| Compound | Symmetry | Functional | Remark | Energy of mixing from GeS and GeTe in the Fm-3m structure [meV/atom] |
|---|---|---|---|---|
| tetragonal Ge$_{2}$TeS | P4/mmm, no. 123 | DFT (PBE) | doubtful: the cell and its end members may not have kept one structure | 102.4 |